First-principles data

According to r2SCAN, RhTaO4 in P2/c has a cohesive energy with spin-orbit coupling of 6.18 eV/atom.
According to r2SCAN+rVV10, C14H16Cl2PtS2 in P-1 has a cohesive energy with spin-orbit coupling of 4.67 eV/atom.
According to r2SCAN, KCrOsO6 in P312 has a cohesive energy with spin-orbit coupling of 4.83 eV/atom.
According to r2SCAN, platinum(IV) fluoride (PtF4) in P2_12_12_1 has a cohesive energy with spin-orbit coupling of 3.15 eV/atom.
According to r2SCAN, Na3Y3PtO8 in R-3m has a cohesive energy with spin-orbit coupling of 5.46 eV/atom.
According to r2SCAN+rVV10, RbNaTaCl6 in P-31c has a cohesive energy with spin-orbit coupling of 3.81 eV/atom.
At the r2SCAN level, ScWN3 in P21/m shows a cohesive energy with spin-orbit coupling of 6.31 eV/atom.
At the r2SCAN level, Li2PtCl4 in P4/mmm shows a cohesive energy with spin-orbit coupling of 3.19 eV/atom.
According to r2SCAN+rVV10, K2PtS15 in Cc has a cohesive energy with spin-orbit coupling of 3.30 eV/atom.